Relaxed structures from a DFT study of Al substituting for Si at the coincidence interface of tetragonal WSi2(110) with Si-terminated 3C-SiC(111)

They can include metastable forms and reference structures, such as a clean host or a free molecule. Learned potentials proposed many of the starting structures, and made any amorphous part.

A periodic cell (AlC36Si83W24), relaxed in r2SCAN with the first 30 atoms held:
144
Lattice="9.0288 0 0 4.4595 7.8506 0 -0.4558 -0.2653 24.1476" pbc="T T T"
Si -0.055 -0.036 20.827
Si 7.448 2.585 20.827
Si 1.467 2.605 20.884
Si 4.468 2.589 20.877
Si 2.936 5.221 20.877
Si 5.922 5.197 20.877
Si 2.953 -0.04 21.004
Si 5.972 -0.029 20.993
Si 8.93 5.203 21.004
C 8.975 1.719 21.373
C 4.418 4.322 21.438
C 2.96 1.753 21.627
C 5.986 1.76 21.574
C 7.391 4.273 21.568
C 10.493 4.323 21.627
C 5.844 6.931 21.568
C 8.92 6.942 21.581
C 11.993 6.951 21.574
Si 8.912 1.683 23.246
Si 4.374 4.296 23.319
Si 4.36 1.635 23.593
W 6.633 2.965 23.634
Si 11.082 5.598 23.593
W 4.332 6.918 23.634
Si 2.108 0.339 23.692
Si 6.671 0.378 23.738
W 2.113 2.98 23.669
Si 8.842 4.28 23.692
Si 6.616 5.601 23.697
W 8.863 6.909 23.809
Si 1.434 -0.02 1.747
Si 1.455 2.598 1.696
Si 5.96 2.609 1.727
Si 3.679 3.892 1.693
Si 8.198 3.872 1.747
Si 3.691 6.509 1.727
W 3.712 1.281 1.803
W 8.228 1.284 1.81
W 5.935 5.205 1.786
W 10.454 5.21 1.803
Si 8.185 6.514 1.812
Si 10.443 7.829 1.81
Si 2.593 0.636 4.03
Si 7.118 0.638 4.03
Si 4.83 1.935 4.032
Si 9.349 1.937 4.04
W 2.569 3.246 4.038
W 7.082 3.246 4.041
Si 4.818 4.555 4.02
Si 9.34 4.556 4.03
Si 7.051 5.854 4.025
Si 11.575 5.859 4.032
W 4.798 7.17 4.041
W 9.315 7.172 4.062
Si 1.462 -0.024 6.305
Si 5.981 -0.024 6.325
W 3.712 1.287 6.297
W 8.229 1.285 6.292
Si 1.453 2.596 6.325
Si 5.963 2.594 6.311
Si 3.683 3.894 6.31
Si 8.208 3.898 6.305
W 5.94 5.207 6.28
W 10.46 5.207 6.297
Si 3.678 6.519 6.311
Si 8.203 6.525 6.307
W 7.091 3.24 8.518
Si 7.09 5.877 8.529
W 4.798 7.181 8.518
W 9.33 7.181 8.547
Si 2.596 0.635 8.608
Si 7.114 0.636 8.63
Si 4.822 1.94 8.63
Si 9.354 1.94 8.629
W 2.55 3.235 8.556
Si 4.799 4.544 8.566
Si 9.341 4.559 8.608
Si 11.575 5.85 8.63
W 5.988 5.236 10.629
Si 1.469 -0.039 10.818
W 3.719 1.221 10.84
W 8.23 1.286 10.797
Si 5.979 2.644 10.816
Si 8.198 3.912 10.818
W 10.405 5.246 10.84
Si 3.73 6.508 10.816
Si 8.181 6.513 10.841
Si 5.993 -0.016 11.023
Al 3.718 3.915 10.982
Si 1.468 2.606 11.07
Si 5.952 5.215 13.154
Si -0.074 0.02 13.267
Si 3.031 0.049 13.286
Si 4.393 2.493 13.272
Si 7.488 2.541 13.267
Si 2.815 5.203 13.272
Si 9.046 5.227 13.286
Si 5.975 -0.026 13.364
Si 1.456 2.598 13.463
C 4.411 4.318 13.809
C 7.478 4.332 13.856
C 5.938 6.978 13.856
C 5.957 1.726 13.952
C 8.972 1.717 14.031
C 11.949 6.943 13.952
C 8.941 6.955 13.993
C 2.94 1.719 14.093
C 10.453 4.323 14.093
Si 5.955 1.719 15.839
Si 4.426 4.327 15.757
Si 7.464 4.337 15.789
Si 11.943 6.944 15.839
Si 5.935 6.963 15.789
Si 2.956 1.716 15.928
Si 8.97 1.716 15.901
Si 10.459 4.338 15.928
Si 8.937 6.952 15.866
C 5.941 3.475 16.425
C 4.433 6.065 16.425
C 1.451 0.832 16.516
C 4.471 0.835 16.531
C 7.454 0.834 16.484
C 2.958 3.472 16.512
C 8.946 3.466 16.516
C 7.431 6.076 16.474
C 10.441 6.09 16.531
Si 5.943 3.466 18.325
Si 4.427 6.071 18.325
Si 1.453 0.837 18.386
Si 4.464 0.827 18.416
Si 7.455 0.835 18.363
Si 2.953 3.469 18.375
Si 8.953 3.465 18.386
Si 7.435 6.078 18.387
Si 10.43 6.088 18.416
C -0.059 -0.043 18.962
C 1.454 2.597 19.004
C 4.453 2.578 19.004
C 7.44 2.585 18.962
C 2.918 5.214 19.004
C 5.93 5.202 18.989
C 2.945 -0.03 19.074
C 5.976 -0.026 19.082
C 8.935 5.191 19.074

A periodic cell (AlC36Si83W24), relaxed in r2SCAN with the first 30 atoms held:
144
Lattice="9.0288 0 0 4.4595 7.8506 0 -0.4558 -0.2653 24.1476" pbc="T T T"
Si -0.055 -0.036 20.827
Si 7.448 2.585 20.827
Si 1.467 2.605 20.884
Si 4.468 2.589 20.877
Si 2.936 5.221 20.877
Si 5.922 5.197 20.877
Si 2.953 -0.04 21.004
Si 5.972 -0.029 20.993
Si 8.93 5.203 21.004
C 8.975 1.719 21.373
C 4.418 4.322 21.438
C 2.96 1.753 21.627
C 5.986 1.76 21.574
C 7.391 4.273 21.568
C 10.493 4.323 21.627
C 5.844 6.931 21.568
C 8.92 6.942 21.581
C 11.993 6.951 21.574
Si 8.912 1.683 23.246
Si 4.374 4.296 23.319
Si 4.36 1.635 23.593
W 6.633 2.965 23.634
Si 11.082 5.598 23.593
W 4.332 6.918 23.634
Si 2.108 0.339 23.692
Si 6.671 0.378 23.738
W 2.113 2.98 23.669
Si 8.842 4.28 23.692
Si 6.616 5.601 23.697
W 8.863 6.909 23.809
Si 5.953 2.605 1.727
Si 10.476 2.593 1.694
Si 3.672 3.888 1.694
Si 8.191 3.867 1.748
Si 3.683 6.504 1.726
Si 5.887 7.827 1.747
W 3.704 1.275 1.804
W 8.219 1.279 1.812
W 5.928 5.2 1.787
W 10.445 5.205 1.804
Si 8.178 6.51 1.812
Si 10.435 7.824 1.812
Si 2.579 0.626 4.031
Si 7.102 0.629 4.032
Si 4.814 1.925 4.032
Si 9.333 1.927 4.039
W 2.554 3.237 4.037
W 7.067 3.238 4.042
Si 4.805 4.547 4.019
Si 9.325 4.548 4.031
Si 7.038 5.846 4.026
Si 11.559 5.85 4.033
W 4.784 7.161 4.042
W 9.3 7.163 4.066
Si 1.442 -0.038 6.31
Si 5.956 -0.038 6.337
W 3.691 1.273 6.301
W 8.208 1.272 6.292
Si 1.43 2.582 6.311
Si 5.944 2.579 6.304
Si 3.659 3.88 6.297
Si 8.186 3.887 6.31
W 5.922 5.197 6.282
W 10.437 5.195 6.301
Si 3.657 6.509 6.304
Si 8.181 6.512 6.323
W 7.06 3.223 8.52
Si 4.773 4.528 8.521
W 4.768 7.162 8.52
Si 2.579 0.616 8.619
Si 7.089 0.621 8.633
Si 4.804 1.92 8.62
Si 9.322 1.921 8.616
W 2.527 3.221 8.556
Si 9.316 4.553 8.619
Si 11.55 5.843 8.62
Si 7.055 5.856 8.572
W 9.309 7.168 8.572
W 5.886 5.176 10.635
Si 1.43 -0.073 10.792
W 8.203 1.269 10.791
Si 5.946 2.613 10.841
Si 3.676 3.889 10.807
Si 8.15 3.894 10.792
Si 3.687 6.494 10.842
W 3.686 1.346 10.851
W 10.498 5.154 10.851
Si 5.953 -0.04 11.028
Si 1.42 2.576 11.013
Al 8.135 6.485 10.977
Si 5.964 5.222 13.161
Si -0.051 0.029 13.257
Si 3.049 0.057 13.308
Si 4.431 2.528 13.257
Si 7.507 2.557 13.257
Si 2.865 5.22 13.258
Si 9.062 5.238 13.308
Si 6.002 -0.011 13.365
Si 1.499 2.623 13.452
C 4.434 4.332 13.83
C 7.497 4.343 13.861
C 5.957 6.989 13.861
C 5.983 1.738 13.953
C 9.009 1.739 13.997
C 8.967 6.97 14.003
C 11.973 6.959 13.954
C 2.976 1.739 14.082
C 10.488 4.344 14.082
Si 5.975 1.731 15.837
Si 4.445 4.338 15.761
Si 7.478 4.345 15.792
Si 5.949 6.972 15.792
Si 11.963 6.956 15.837
Si 2.979 1.729 15.925
Si 8.996 1.732 15.886
Si 10.481 4.351 15.925
Si 8.954 6.962 15.874
C 5.958 3.483 16.43
C 4.449 6.076 16.43
C 1.47 0.843 16.509
C 4.489 0.846 16.53
C 7.479 0.849 16.475
C 2.974 3.482 16.512
C 8.966 3.477 16.509
C 7.446 6.085 16.475
C 10.459 6.101 16.531
Si 5.953 3.471 18.327
Si 4.437 6.077 18.327
Si 1.464 0.844 18.384
Si 4.474 0.833 18.416
Si 7.469 0.843 18.359
Si 2.962 3.475 18.375
Si 8.963 3.471 18.384
Si 7.444 6.084 18.389
Si 10.441 6.094 18.416
C -0.049 -0.037 18.96
C 1.462 2.602 19.003
C 4.462 2.583 19.003
C 7.451 2.591 18.96
C 2.927 5.219 19.003
C 5.939 5.207 18.99
C 2.954 -0.025 19.072
C 5.987 -0.02 19.077
C 8.944 5.196 19.072

A periodic cell (AlC36Si83W24), relaxed in r2SCAN with the first 30 atoms held:
144
Lattice="9.0288 0 0 4.4595 7.8506 0 -0.4558 -0.2653 24.1476" pbc="T T T"
Si -0.055 -0.036 20.827
Si 7.448 2.585 20.827
Si 1.467 2.605 20.884
Si 4.468 2.589 20.877
Si 2.936 5.221 20.877
Si 5.922 5.197 20.877
Si 2.953 -0.04 21.004
Si 5.972 -0.029 20.993
Si 8.93 5.203 21.004
C 8.975 1.719 21.373
C 4.418 4.322 21.438
C 2.96 1.753 21.627
C 5.986 1.76 21.574
C 7.391 4.273 21.568
C 10.493 4.323 21.627
C 5.844 6.931 21.568
C 8.92 6.942 21.581
C 11.993 6.951 21.574
Si 8.912 1.683 23.246
Si 4.374 4.296 23.319
Si 4.36 1.635 23.593
W 6.633 2.965 23.634
Si 11.082 5.598 23.593
W 4.332 6.918 23.634
Si 2.108 0.339 23.692
Si 6.671 0.378 23.738
W 2.113 2.98 23.669
Si 8.842 4.28 23.692
Si 6.616 5.601 23.697
W 8.863 6.909 23.809
Si 1.454 2.583 1.695
Si 5.96 2.595 1.726
Si 3.678 3.877 1.694
Si 8.198 3.857 1.747
Si 3.69 6.494 1.726
Si 5.894 7.816 1.748
W 3.71 1.266 1.805
W 8.227 1.268 1.812
W 5.934 5.19 1.786
W 10.452 5.196 1.803
Si 8.185 6.5 1.812
Si 10.442 7.814 1.812
Si 2.591 0.606 4.031
Si 7.117 0.61 4.033
Si 4.828 1.906 4.034
Si 9.347 1.908 4.042
W 2.567 3.217 4.039
W 7.081 3.219 4.041
Si 4.817 4.528 4.018
Si 9.339 4.529 4.029
Si 7.051 5.827 4.025
Si 11.573 5.831 4.033
W 4.797 7.142 4.044
W 9.314 7.144 4.065
Si 1.46 -0.065 6.313
Si 5.976 -0.067 6.328
W 3.709 1.245 6.304
W 8.227 1.245 6.298
Si 1.449 2.551 6.32
Si 5.964 2.553 6.3
Si 3.679 3.852 6.3
Si 8.207 3.859 6.304
W 5.941 5.167 6.278
W 10.459 5.165 6.299
Si 3.678 6.48 6.316
Si 8.199 6.483 6.319
W 7.09 3.192 8.508
Si 4.799 4.492 8.528
W 4.784 7.116 8.516
Si 2.594 0.582 8.636
Si 7.112 0.588 8.634
Si 4.836 1.879 8.601
Si 9.354 1.868 8.649
W 2.553 3.19 8.572
Si 9.342 4.503 8.6
Si 7.066 5.832 8.554
Si 11.57 5.809 8.622
W 9.328 7.117 8.576
W 5.953 5.105 10.635
W 3.758 1.267 10.828
W 8.189 1.266 10.803
Si 5.975 2.571 10.829
Si 3.704 3.843 10.816
Si 8.185 3.851 10.802
Si 3.737 6.463 10.836
Si 8.164 6.454 10.834
W 10.471 5.148 10.86
Al 1.472 -0.096 10.966
Si 5.995 -0.081 11.034
Si 1.465 2.509 11.045
Si 5.949 5.226 13.152
Si -0.085 0.061 13.265
Si 3.046 0.09 13.289
Si 4.41 2.537 13.253
Si 7.493 2.563 13.257
Si 2.849 5.238 13.27
Si 9.042 5.259 13.298
Si 5.985 -0.002 13.366
Si 1.465 2.649 13.469
C 4.419 4.345 13.828
C 5.944 7.007 13.83
C 5.963 1.75 13.948
C 7.484 4.357 13.853
C 8.984 1.759 14.024
C 8.944 6.986 13.994
C 11.956 6.974 13.966
C 2.951 1.763 14.08
C 10.466 4.371 14.091
Si 5.962 1.742 15.835
Si 4.434 4.35 15.759
Si 7.469 4.358 15.789
Si 5.94 6.988 15.781
Si 11.949 6.969 15.843
Si 2.963 1.747 15.922
Si 8.979 1.746 15.898
Si 10.467 4.369 15.932
Si 8.941 6.976 15.866
C 5.948 3.494 16.426
C 4.441 6.089 16.424
C 1.458 0.856 16.507
C 4.474 0.859 16.526
C 7.463 0.86 16.482
C 2.963 3.497 16.513
C 8.954 3.492 16.516
C 7.434 6.098 16.469
C 10.445 6.117 16.535
Si 5.947 3.478 18.326
Si 4.432 6.085 18.325
Si 4.466 0.841 18.413
Si 7.461 0.85 18.362
Si 1.457 0.851 18.383
Si 2.956 3.483 18.376
Si 8.957 3.48 18.387
Si 7.437 6.091 18.386
Si 10.433 6.103 18.418
C -0.055 -0.03 18.959
C 1.457 2.608 19.003
C 4.456 2.59 19.002
C 7.445 2.598 18.961
C 2.922 5.227 19.003
C 5.934 5.213 18.989
C 2.948 -0.018 19.071
C 5.98 -0.012 19.079
C 8.937 5.204 19.073

A periodic cell (AlC36Si83W24), relaxed in r2SCAN with the first 30 atoms held:
144
Lattice="9.0288 0 0 4.4595 7.8506 0 -0.4558 -0.2653 24.1476" pbc="T T T"
Si -0.055 -0.036 20.827
Si 7.448 2.585 20.827
Si 1.467 2.605 20.884
Si 4.468 2.589 20.877
Si 2.936 5.221 20.877
Si 5.922 5.197 20.877
Si 2.953 -0.04 21.004
Si 5.972 -0.029 20.993
Si 8.93 5.203 21.004
C 8.975 1.719 21.373
C 4.418 4.322 21.438
C 2.96 1.753 21.627
C 5.986 1.76 21.574
C 7.391 4.273 21.568
C 10.493 4.323 21.627
C 5.844 6.931 21.568
C 8.92 6.942 21.581
C 11.993 6.951 21.574
Si 8.912 1.683 23.246
Si 4.374 4.296 23.319
Si 4.36 1.635 23.593
W 6.633 2.965 23.634
Si 11.082 5.598 23.593
W 4.332 6.918 23.634
Si 2.108 0.339 23.692
Si 6.671 0.378 23.738
W 2.113 2.98 23.669
Si 8.842 4.28 23.692
Si 6.616 5.601 23.697
W 8.863 6.909 23.809
Si 1.455 2.586 1.695
Si 5.96 2.598 1.726
Si 3.679 3.881 1.692
Si 8.199 3.86 1.746
Si 3.691 6.497 1.726
Si 5.894 7.819 1.747
W 3.711 1.269 1.803
W 8.227 1.272 1.811
W 5.935 5.194 1.786
W 10.453 5.199 1.803
Si 8.185 6.503 1.812
Si 10.443 7.817 1.811
Si 2.593 0.612 4.029
Si 7.118 0.616 4.032
Si 4.83 1.913 4.03
Si 9.347 1.913 4.039
W 2.568 3.224 4.037
W 7.083 3.224 4.039
Si 4.818 4.533 4.018
Si 9.341 4.535 4.029
Si 7.052 5.832 4.024
Si 11.575 5.836 4.032
W 4.798 7.147 4.042
W 9.315 7.15 4.064
Si 1.46 -0.059 6.311
Si 5.981 -0.058 6.333
W 3.713 1.254 6.296
W 8.228 1.252 6.295
Si 1.453 2.562 6.31
Si 5.965 2.559 6.3
Si 3.684 3.863 6.304
Si 8.208 3.866 6.302
W 5.943 5.174 6.277
W 10.462 5.174 6.301
Si 3.678 6.487 6.308
Si 8.204 6.492 6.313
W 7.089 3.198 8.507
Si 4.804 4.518 8.544
Si 7.088 5.83 8.541
W 4.81 7.135 8.508
Si 2.596 0.592 8.598
Si 4.839 1.888 8.605
Si 9.349 1.896 8.618
W 2.563 3.19 8.568
Si 9.347 4.515 8.6
Si 11.569 5.816 8.643
W 9.327 7.137 8.571
Si 7.125 0.581 8.654
W 5.99 5.136 10.639
Si 1.448 -0.104 10.796
W 3.716 1.237 10.826
W 8.225 1.293 10.798
Si 5.976 2.577 10.833
Si 3.713 3.847 10.806
Si 8.187 3.858 10.794
W 10.424 5.12 10.864
Si 8.171 6.46 10.861
Si 5.998 -0.082 11.037
Si 1.467 2.501 11.034
Al 3.709 6.46 10.954
Si 5.94 5.231 13.16
Si -0.067 0.047 13.273
Si 3.03 0.066 13.283
Si 4.404 2.536 13.259
Si 7.489 2.562 13.256
Si 2.847 5.228 13.291
Si 9.027 5.255 13.297
Si 5.974 -0.006 13.374
Si 1.456 2.637 13.448
C 4.416 4.338 13.84
C 5.958 1.748 13.948
C 7.474 4.351 13.859
C 5.943 6.997 13.862
C 8.978 1.75 14.021
C 8.939 6.98 14
C 11.951 6.971 13.966
C 2.941 1.751 14.065
C 10.456 4.36 14.081
Si 5.958 1.738 15.836
Si 4.433 4.344 15.767
Si 7.464 4.353 15.792
Si 5.939 6.979 15.791
Si 11.947 6.964 15.848
Si 2.956 1.739 15.914
Si 8.975 1.739 15.896
Si 10.462 4.362 15.927
Si 8.937 6.97 15.869
C 5.945 3.489 16.432
C 4.437 6.083 16.431
C 1.455 0.85 16.509
C 4.469 0.855 16.523
C 7.46 0.855 16.483
C 2.958 3.49 16.509
C 8.951 3.485 16.513
C 7.434 6.091 16.478
C 10.442 6.109 16.534
Si 5.946 3.475 18.328
Si 4.429 6.081 18.328
Si 1.456 0.849 18.383
Si 4.463 0.838 18.413
Si 7.459 0.847 18.363
Si 2.953 3.479 18.374
Si 8.955 3.476 18.386
Si 7.437 6.087 18.39
Si 10.431 6.098 18.418
C -0.056 -0.033 18.96
C 1.455 2.606 19.003
C 4.454 2.587 19.002
C 7.443 2.595 18.962
C 2.92 5.223 19.003
C 5.932 5.21 18.991
C 2.946 -0.021 19.072
C 5.977 -0.015 19.078
C 8.937 5.2 19.075

A periodic cell (AlC36Si83W24), relaxed in r2SCAN with the first 30 atoms held:
144
Lattice="9.0288 0 0 4.4595 7.8506 0 -0.4558 -0.2653 24.1476" pbc="T T T"
Si -0.055 -0.036 20.827
Si 7.448 2.585 20.827
Si 1.467 2.605 20.884
Si 4.468 2.589 20.877
Si 2.936 5.221 20.877
Si 5.922 5.197 20.877
Si 2.953 -0.04 21.004
Si 5.972 -0.029 20.993
Si 8.93 5.203 21.004
C 8.975 1.719 21.373
C 4.418 4.322 21.438
C 2.96 1.753 21.627
C 5.986 1.76 21.574
C 7.391 4.273 21.568
C 10.493 4.323 21.627
C 5.844 6.931 21.568
C 8.92 6.942 21.581
C 11.993 6.951 21.574
Si 8.912 1.683 23.246
Si 4.374 4.296 23.319
Si 4.36 1.635 23.593
W 6.633 2.965 23.634
Si 11.082 5.598 23.593
W 4.332 6.918 23.634
Si 2.108 0.339 23.692
Si 6.671 0.378 23.738
W 2.113 2.98 23.669
Si 8.842 4.28 23.692
Si 6.616 5.601 23.697
W 8.863 6.909 23.809
Si 5.955 2.608 1.726
Si 10.479 2.596 1.696
Si 3.675 3.891 1.694
Si 8.194 3.871 1.748
Si 3.685 6.507 1.727
Si 5.889 7.83 1.746
W 3.707 1.279 1.801
W 8.222 1.283 1.809
W 5.93 5.203 1.784
W 10.448 5.209 1.801
Si 8.18 6.513 1.813
Si 10.438 7.828 1.812
Si 2.581 0.631 4.03
Si 7.107 0.634 4.035
Si 4.821 1.933 4.031
Si 9.338 1.932 4.04
W 2.558 3.245 4.033
W 7.072 3.244 4.04
Si 4.807 4.553 4.021
Si 9.33 4.554 4.03
Si 7.041 5.853 4.025
Si 11.565 5.857 4.033
W 4.787 7.166 4.036
W 9.306 7.167 4.062
Si 1.448 -0.028 6.309
Si 5.955 -0.017 6.346
W 3.68 1.274 6.266
W 8.216 1.278 6.292
Si 1.433 2.591 6.315
Si 5.953 2.592 6.318
Si 3.672 3.876 6.315
Si 8.195 3.895 6.306
W 5.926 5.209 6.276
W 10.448 5.205 6.293
Si 3.663 6.517 6.305
Si 8.186 6.518 6.315
W 7.097 3.254 8.527
Si 4.793 4.54 8.535
W 4.787 7.174 8.525
Si 2.606 0.646 8.611
Si 7.097 0.64 8.644
Al 4.827 1.937 8.612
Si 9.335 1.928 8.631
W 2.504 3.256 8.576
Si 9.325 4.554 8.604
Si 7.064 5.872 8.55
Si 11.562 5.862 8.617
W 9.31 7.134 8.579
W 5.927 5.211 10.648
Si 1.443 -0.05 10.814
W 8.216 1.275 10.809
Si 5.958 2.626 10.849
Si 3.684 3.877 10.802
Si 8.176 3.903 10.816
W 10.45 5.21 10.844
W 3.672 1.268 10.891
Si 3.698 6.504 10.851
Si 8.155 6.497 10.861
Si 5.96 -0.012 11.014
Si 1.421 2.603 11.051
Si 5.953 5.215 13.17
Si -0.065 0.021 13.265
Si 3.042 0.05 13.293
Si 4.419 2.518 13.273
Si 7.498 2.545 13.264
Si 2.848 5.208 13.259
Si 9.056 5.232 13.29
Si 5.986 -0.021 13.363
Si 1.479 2.603 13.454
C 4.423 4.325 13.832
C 7.489 4.337 13.855
C 5.949 6.982 13.859
C 5.972 1.728 13.959
C 8.991 1.724 14.018
C 11.958 6.948 13.954
C 8.954 6.958 13.997
C 2.962 1.727 14.088
C 10.474 4.329 14.078
Si 5.967 1.722 15.842
Si 4.438 4.332 15.763
Si 7.473 4.34 15.79
Si 11.953 6.948 15.839
Si 5.944 6.967 15.792
Si 2.971 1.722 15.928
Si 8.984 1.721 15.895
Si 10.473 4.342 15.922
Si 8.947 6.955 15.868
C 5.952 3.477 16.429
C 4.442 6.071 16.43
C 1.463 0.836 16.514
C 4.482 0.838 16.532
C 7.468 0.839 16.483
C 2.968 3.476 16.513
C 8.959 3.47 16.511
C 7.441 6.079 16.475
C 10.451 6.092 16.53
Si 5.95 3.468 18.327
Si 4.433 6.074 18.327
Si 1.46 0.84 18.386
Si 4.47 0.829 18.416
Si 7.464 0.838 18.362
Si 2.959 3.471 18.375
Si 8.96 3.467 18.384
Si 7.441 6.08 18.388
Si 10.437 6.089 18.415
C -0.052 -0.04 18.962
C 1.459 2.599 19.004
C 4.458 2.579 19.004
C 7.447 2.587 18.961
C 2.924 5.216 19.004
C 5.936 5.204 18.99
C 2.95 -0.028 19.074
C 5.983 -0.024 19.08
C 8.94 5.192 19.073

A periodic cell (AlC36Si83W24), relaxed in r2SCAN with the first 30 atoms held:
144
Lattice="9.0288 0 0 4.4595 7.8506 0 -0.4558 -0.2653 24.1476" pbc="T T T"
Si -0.055 -0.036 20.827
Si 7.448 2.585 20.827
Si 1.467 2.605 20.884
Si 4.468 2.589 20.877
Si 2.936 5.221 20.877
Si 5.922 5.197 20.877
Si 2.953 -0.04 21.004
Si 5.972 -0.029 20.993
Si 8.93 5.203 21.004
C 8.975 1.719 21.373
C 4.418 4.322 21.438
C 2.96 1.753 21.627
C 5.986 1.76 21.574
C 7.391 4.273 21.568
C 10.493 4.323 21.627
C 5.844 6.931 21.568
C 8.92 6.942 21.581
C 11.993 6.951 21.574
Si 8.912 1.683 23.246
Si 4.374 4.296 23.319
Si 4.36 1.635 23.593
W 6.633 2.965 23.634
Si 11.082 5.598 23.593
W 4.332 6.918 23.634
Si 2.108 0.339 23.692
Si 6.671 0.378 23.738
W 2.113 2.98 23.669
Si 8.842 4.28 23.692
Si 6.616 5.601 23.697
W 8.863 6.909 23.809
Si 1.427 -0.017 1.747
Si 5.953 2.612 1.726
Si 10.477 2.599 1.696
Si 3.673 3.894 1.695
Si 8.192 3.874 1.748
Si 3.683 6.511 1.727
Si 5.976 -0.02 1.813
W 3.705 1.282 1.801
W 8.22 1.286 1.809
W 5.928 5.207 1.784
W 10.446 5.212 1.801
Si 8.177 6.516 1.813
Si 2.578 0.638 4.028
Si 7.104 0.643 4.033
Si 4.818 1.94 4.032
Si 9.335 1.941 4.043
W 2.553 3.251 4.034
W 7.07 3.251 4.036
Si 4.806 4.558 4.019
Si 9.325 4.56 4.032
Si 7.039 5.859 4.027
Si 11.56 5.863 4.032
W 4.785 7.173 4.04
W 9.302 7.173 4.061
Si 1.438 -0.022 6.317
Si 5.961 -0.018 6.331
W 3.709 1.303 6.265
W 8.206 1.293 6.292
Si 1.44 2.591 6.332
Si 5.944 2.599 6.308
Si 3.663 3.902 6.303
Si 8.187 3.904 6.307
W 5.922 5.211 6.276
W 10.435 5.212 6.293
Si 3.656 6.526 6.305
Si 8.177 6.544 6.328
W 7.054 3.248 8.526
Si 4.776 4.55 8.54
Si 7.048 5.883 8.547
W 4.745 7.17 8.528
Al 2.559 0.638 8.594
Si 7.086 0.65 8.639
Si 4.778 1.928 8.626
Si 9.324 1.94 8.635
W 2.528 3.291 8.576
Si 9.309 4.564 8.608
Si 11.548 5.871 8.615
W 9.336 7.167 8.582
W 5.921 5.216 10.649
Si 1.429 -0.028 10.808
W 8.196 1.303 10.808
Si 3.664 3.922 10.83
Si 8.166 3.924 10.823
W 10.427 5.223 10.844
Si 3.688 6.524 10.847
Si 8.132 6.542 10.838
W 3.702 1.321 10.892
Si 5.946 2.647 10.851
Si 5.963 -0.008 11.026
Si 1.419 2.611 11.035
Si 5.956 5.207 13.169
Si -0.059 0.013 13.266
Si 3.045 0.038 13.3
Si 4.422 2.511 13.269
Si 7.499 2.538 13.262
Si 2.849 5.201 13.262
Si 9.06 5.223 13.284
Si 5.987 -0.024 13.369
Si 1.482 2.595 13.45
C 4.426 4.318 13.833
C 7.492 4.33 13.855
C 5.952 6.974 13.861
C 5.974 1.724 13.962
C 8.994 1.716 14.015
C 8.957 6.949 13.997
C 11.96 6.942 13.951
C 2.965 1.719 14.086
C 10.476 4.32 14.077
Si 5.969 1.719 15.842
Si 4.44 4.327 15.763
Si 7.475 4.335 15.789
Si 11.955 6.944 15.839
Si 5.946 6.961 15.794
Si 2.972 1.716 15.927
Si 8.986 1.716 15.894
Si 10.475 4.335 15.92
Si 8.949 6.949 15.868
C 5.954 3.474 16.43
C 4.444 6.066 16.43
C 1.465 0.832 16.514
C 4.483 0.833 16.532
C 7.47 0.835 16.483
C 2.97 3.47 16.512
C 8.96 3.465 16.51
C 7.442 6.074 16.476
C 10.453 6.087 16.528
Si 5.951 3.466 18.327
Si 4.434 6.071 18.328
Si 1.461 0.838 18.386
Si 4.471 0.826 18.416
Si 7.465 0.835 18.362
Si 2.96 3.468 18.375
Si 8.96 3.465 18.384
Si 7.442 6.077 18.389
Si 10.438 6.086 18.415
C -0.051 -0.043 18.962
C 1.46 2.596 19.004
C 4.459 2.577 19.004
C 7.448 2.585 18.961
C 2.925 5.213 19.004
C 5.936 5.202 18.991
C 2.951 -0.031 19.074
C 5.984 -0.027 19.079
C 8.941 5.19 19.073
